{"compound": "CoNiCu", "space_group": "P4mm, no. 99", "method": "SevenNet-0 (machine-learned potential)", "elastic tensor component C44 [GPa]": 68.77, "Voigt-Reuss-Hill Poisson ratio ν_VRH": 0.364, "longitudinal acoustic velocity (polycrystalline average) [km s⁻¹]": 5.425, "speed of sound (shear waves, polycrystal) [km s⁻¹]": 2.509, "Debye temperature from elastic constants [K]": 375.4}
{"compound": "Li2Al2SSe3", "space_group": "C2, no. 5", "method": "r2SCAN+rVV10+SOC", "volume [Å³/atom]": 22.0}
{"compound": "MgRh5", "space_group": "R32, no. 155", "system": "at 12 GPa", "method": "PET-OMAD-S (machine-learned potential)", "remark": "without LO-TO splitting", "top zone-centre optical mode [cm-1]": 361}
{"compound": "Ba2LuAsO6", "space_group": "Fm-3m", "method": "PBEsol", "volume [Å³/atom]": 13.3}
{"compound": "HfZr2S3Se3", "space_group": "P3m1, no. 156", "method": "LAK", "remark": "doubtful: it includes the strain energy of another functional's geometry", "heat of formation [eV per atom]": -1.65}
{"compound": "anti-ReO3 copper(I) nitride", "system": "+1.5% uniaxial strain along [111]", "lab value": "unstrained Cu3N (Pm-3m): band gap = 1.75 eV", "method": "HSE06", "computed E_gap [eV]": 0.94}
{"compound": "Ti2AgCu", "space_group": "P4mm, no. 99", "method": "rev-vdW-DF2", "DOS near EF (about ±0.4 eV) [states/eV per atom]": 0.640}
{"compound": "CsRbLi2SnSe4", "space_group": "P2", "method": "N12-SX", "computed minimum direct band gap [eV]": 2.905}
{"compound": "Cu2Co2PtNi", "space_group": "P4/mmm, no. 123", "method": "r2SCAN", "a-axis length [angstrom]": 2.598, "lattice parameter c [angstrom]": 10.60, "density [g/cm3]": 11.58, "mean distance to the closest neighbouring atom [angstrom]": 2.511, "mean interatomic distance between nickel and its 12 nearest neighbouring atoms [angstrom]": 2.511}
{"compound": "chromium nitride", "space_group": "I4/mmm, no. 139", "method": "PBEsol", "computed E_gap [eV]": 0.00}
{"compound": "Ba2ZnSeO6", "space_group": "Fm-3m, no. 225", "system": "+2.4% biaxial strain in the (001) plane", "method": "r2SCAN", "density [g/cm3]": 6.629, "mean distance to the closest neighbouring atom [angstrom]": 2.049, "shortest Ba–X distance (X in the first shell) [angstrom]": 2.821, "distance from barium to the furthest atom in its first coordination sphere [angstrom]": 2.888, "perpendicular strain ε⊥ along the (001) normal [%]": -2.991}
{"compound": "Nb2W3Cr4", "space_group": "P-3m1, no. 164", "method": "SevenNet-0 (machine-learned potential)", "bulk elastic modulus [GPa]": 265}